Simulation summary

| compound | case | method | remark | work function change upon coating [eV] |
|---|---|---|---|---|
| clean Pt(111) single-crystal surface | ordered monolayer of the amine C6H7N (R-NH2 → RNH2*, R = phenyl), grafting density 3.75 molecules/nm², 1 per simulation cell | rev-vdW-DF2 | this kind of calculation missed its lab check; such changes were mostly too negative | -2.68 |
| bare Al(111) | ordered monolayer of the phosphonic acid C12H27O3P (R-PO(OH)2 → RPO3H* + ½ H2, R = dodecyl), 3.63 molecules per nm², 1 per cell | r2SCAN+rVV10 on rev-vdW-DF2 geometries | this kind of calculation missed its lab check; such changes were mostly too negative; a thicker slab binds a little more weakly | -1.80 |